First-principles data

When the band of the umbrella of SiH3 bonded to O (one mode per cell) at the reacting site after the step O-H* + SiH3(NiPr2) → O-SiH3* + HNiPr2 on amorphous SiO₂ with 4.1 OH/nm² (1.5 nm² cell) is calculated with rev-vdW-DF2 (remark: not checked against measurements; one small patch, and a learned potential made the glass; the product may have lower forms), the IR intensity per cell with the field normal to the surface is 2.6 km/mol. When the band of the antisymmetric deformation of CH3 bonded to Si (6 modes per cell) at the reacting site after the step Si-H* + SiMe3(NMe2) → Si-SiMe3* + HNMe2 on Si(100)-(2×1), with one H on each dimer atom (1.2 nm² cell) is calculated with PBEsol (remark: not checked against measurements; the product may have lower forms), the IR intensity per cell with the field normal to the surface is 6.7 km/mol. We ran rev-vdW-DF2 on the band of the umbrella of CH3 bonded to Si (2 modes per cell) at the reacting site after the step N-H* + SiMe3(NMe2) → N-SiMe2(NMe2)* + CH4 on β-Si₃N₄(0001) covered with NH₂ (6.0 nm⁻²) and NH (6.0 nm⁻²) (1.5 nm² cell) (remark: not checked against measurements; the product may have lower forms) and found that its IR intensity per cell with the field normal to the surface is 11 km/mol. When the band of the bend of OH bonded to two Al (the higher in wavenumber of 2 such; one mode per cell) at the reacting site before the step O-H* + SiH2Cl2 → O-SiH2Cl* + HCl on OH-terminated α-Al₂O₃(0001) with 15.3 bridging OH nm⁻² (1.4 nm² cell) is calculated with rev-vdW-DF2 (remark: not checked against measurements), the IR intensity per cell with the field normal to the surface is 1.3 km/mol.